DFT results

compound & space group & case & method & mean atomic volume [Å³ per atom] \\
\hline
AlIn$_{5}$As$_{6}$ & Cm & +2% [010] uniaxial strain & DFT-PBEsol & 27.3 \\
Cr$_{3}$WMo$_{2}$N$_{6}$ & Cm & -1% [010] uniaxial strain & SevenNet-l3i5 (machine-learned potential) & 9.2 \\